DFT results

According to r2SCAN+rVV10, Cmcm BaPd(010) on P42/mnm MgF2(100) (remark: this method failed a lab check: work of separation) has a work of separation of 0.53 J/m².

At the r2SCAN+rVV10 level, a titanium aluminide (110)/Sr₃Sn₂O₇ (100) junction (remark: this method failed a lab check: work of separation) shows a work of separation of 1.64 J/m².

According to r2SCAN+rVV10, a barium hexafluorotitanate (11-20)/GST (0001) junction has a work of separation of 0.19 J/m², a shortest distance across of 3.07 Å and an interface dipole of 0.08 eV.

At the r2SCAN+rVV10 level, a RbErO₂ (10-14)/thorium tetrachloride (100) junction shows a work of separation of 0.16 J/m², a shortest distance across of 3.14 Å and an interface dipole of -0.76 eV.

At the r2SCAN+rVV10 level, a terbium arsenide (100)/strontium orthovanadate (0001) junction (remark: this method failed a lab check: work of separation) shows a work of separation of 0.66 J/m².

At the r2SCAN+rVV10 level, a SrTl (111)/neodymium orthoborate (011) junction (remark: this method failed a lab check: work of separation) shows a work of separation of 1.27 J/m².

According to r2SCAN+rVV10, a BaPd (010)/pentatitanium trisilicide (10-10) junction has a work of separation of 1.67 J/m², a shortest distance across of 2.56 Å and a contact potential of -1.61 eV.

At the r2SCAN+rVV10 level, Fm-3m NdS(100) on P21/c ZrO2(111) (remark: this method failed a lab check: work of separation) shows a work of separation of 1.01 J/m².

At the r2SCAN+rVV10 level, a barium disilicate (100)/La₂Pd₂O₅ (111) junction shows a work of separation of 1.14 J/m², a shortest distance across of 2.08 Å and an interface dipole of -2.07 eV.

According to r2SCAN+rVV10, a MgMoN₂ (0001)/Zr₃GeO₈ (101) junction has a work of separation of 3.35 J/m², a shortest distance across of 1.91 Å and an interface dipole of 0.13 eV.

According to r2SCAN+rVV10, a rhenium (0001)/LaRu₂ (111) junction has a work of separation of 3.17 J/m², a shortest distance across of 2.54 Å and a contact potential of 2.39 eV.

According to r2SCAN+rVV10, a tin tungstate (110)/silver pertechnetate (101) junction has a work of separation of 0.58 J/m², a shortest distance across of 2.21 Å and an interface dipole of -0.38 eV.

At the r2SCAN+rVV10 level, Fm-3m CdO(100) on R3m InSe(0001) shows a work of separation of 0.49 J/m², a shortest distance across of 2.93 Å and an interface dipole of 0.25 eV.

According to r2SCAN+rVV10, Fm-3m NdSe(100) on I4/mcm Ta2Si(101) has a work of separation of 1.85 J/m², a shortest distance across of 2.68 Å and a contact potential of -1.44 eV.

According to r2SCAN+rVV10, a platinum disulfide (0001)/scandium chloride (0001) junction has a work of separation of 0.25 J/m², a shortest distance across of 3.60 Å and an interface dipole of 0.17 eV.

According to r2SCAN+rVV10, a thulium oxide (110)/rhombohedral germanium telluride (11-20) junction has a work of separation of 0.81 J/m², a shortest distance across of 1.86 Å and an interface dipole of -1.77 eV.